DFT results

## orthorhombic AgPoBr4 [Cccm, no. 66]
r2SCAN+rVV10 results
number of 4d electrons per silver atom in filled states: 9.9
normalized first moment of the occupied Ag 4d projected density of states about E_F: -2.72 eV
number of 6p electrons per polonium atom in filled states: 3.1
number of 4p electrons per bromine atom in filled states: 5.4
normalized first moment of the occupied Br 4p projected density of states about E_F: -3.09 eV

## tetragonal Sc2Ni2Rh4C (scandium nickel rhodium carbide) [I4/mmm, no. 139]
r2SCAN results
number of 2p electrons per carbon atom in filled states: 3.2
normalized first moment of the occupied C 2p projected density of states about E_F: -5.92 eV